First-principles data

BaZnGe₂S₆ (P1, No. 1) by r2SCANh => volume 24 Å³ per atom